Task: estimate the LDA result for gold dioxide (Cmcm, #63).
Answer: formation energy from the elements 0.11 eV per atom

Q: What does CHGNet 0.3.0 (machine-learned potential) give for TiMo5 (P4/mmm, #123)?
A: The V/N is 15.9 Å3/atom.

Task: estimate the MACE-MPA-0 (machine-learned potential) result for CuAu-ordered InGaP2 (P-4m2, #115).
Answer: V/N 23.8 Å3/atom

Task: estimate the PBE result for MgAl2ZrO6 (R32, #155) (external pressure of 1.5 GPa).
Answer: cell parameter a 5.136 Å, unit-cell parameter c 12.60 Å, crystallographic density D_x 4.594 g/cm^3, mean distance to the closest neighbouring atom 1.919 Å, minimum distance from O to its nearest neighbors 1.883 Å and maximum first-shell O–neighbour separation r_max 2.014 Å

Task: estimate the PET-MAD-S 1.6 (machine-learned potential) result for Al4C2Sn (R3m, #160).
Answer: V/N 15.1 Å3/atom

Q: What does PBEsol give for CsCl-type AgLi?
A: The isotropic Poisson ratio (VRH) is 0.344.

Q: What does PBEsol give for PtNiGeSi (Pm, #6) (external pressure of 7.5 GPa)?
A: The cell parameter a is 5.384 Å, the cell length b is 3.447 Å, the unit-cell parameter c is 5.783 Å, the crystallographic density D_x is 10.97 g/cm^3, the mean distance to the closest neighbouring atom is 2.329 Å and the minimum distance from Pt to its nearest neighbors is 2.358 Å.

Task: estimate the r2SCAN result for magnesium metastannate (R32, #155).
Answer: V/N 11.2 Å3/atom

Q: What does PBE give for PtPd2NiGe4 (Pm) (-4.5% biaxial strain in the (001) plane)?
A: The cell parameter a is 5.435 Å, the cell length b is 3.469 Å, the unit-cell parameter c is 6.544 Å, the crystallographic density D_x is 10.19 g/cm^3, the mean distance to the closest neighbouring atom is 2.446 Å and the minimum distance from Pd to its nearest neighbors is 2.418 Å.

Q: What does PBEsol give for a two-dimensional structure of zirconium disulfide (remark: without LO-TO splitting)?
A: The ω_max(Γ) is 342 cm-1.

Q: What does LDA give for δ′-niobium nitride (input structure: variant 2 in space group P63/mmc)?
A: The density of states N(E) averaged over approximately E_F ± 0.2 eV is 0.207 states/eV per atom and the average Fermi velocity is 4.586 10⁵ m/s.

Q: What does LAK give for B2CS (P3m1, #156)?
A: The CBM effective mass is 1.18 mₑ.